Calculations on the (010) surface of NaLi2Sc3N3Cl3 in Cm (5.0 Å film) with HSEsol yield an E_vac − E_CBM of 2.45 eV.
Calculations on the (11-20) face of rhombohedral In5PAs2Sb2 in R3m (thickness t = 6.7 Å) with DFT (LDA) yield an E_vac − E_CBM of 4.56 eV.
Calculations on the (11-20) surface of BaPbS2 in R-3m (6.5 Å film) with DFT-PBE yield an E_vac − E_CBM of 2.93 eV.
With LAK, we obtain for the (11-20) face of rhombohedral CdPbSeTe in R3m (thickness t = 8.7 Å) an E_vac − E_CBM of 3.25 eV.
With vdW-DF, we obtain for the (001) face of scheelite-type yttrium arsenate (thickness t = 5.6 Å) an E_vac − E_CBM of 3.34 eV.
With DFT-PBEsol, we obtain for the (100) surface of rutile TiO2 in P42/mnm (11.5 Å film) an E_vac − E_CBM of 5.59 eV. As measured, TiO2 (rutile, P42/mnm) has an electron affinity of 3.9 eV (approximate).
Calculations on the (0001) face of corundum-type indium oxide in R-3c (thickness t = 4.9 Å) with DFT-PBEsol yield an E_vac − E_CBM of 4.45 eV. As measured, In2O3 (Ia-3) has an electron affinity of 4.3 eV.
Calculations on a nanosheet of platinum diselenide with DFT-PBEsol yield an E_vac − E_CBM of 4.34 eV.